Computed values

hexagonal GaMg2 (space group P-62m) by PBEsol+D3 => electronic density of states near the Fermi level (within about 0.2 eV) 0.315 states/eV per atom
cubic zirconium monophosphide (ZrP) (space group Fm-3m) by rSCAN => electronic density of states near the Fermi level (within about 0.2 eV) 0.455 states/eV per atom, Fermi velocity averaged over the Fermi surface 8.048 10⁵ m/s
rhombohedral InHBrI (space group R3m) by rVV10 => electronic density of states near the Fermi level (within about 0.2 eV) 0.626 states/eV per atom, Fermi velocity averaged over the Fermi surface 3.701 10⁵ m/s
tetragonal Rh4TiMg3 (space group P4/mmm) by TM => electronic density of states near the Fermi level (within about 0.2 eV) 0.383 states/eV per atom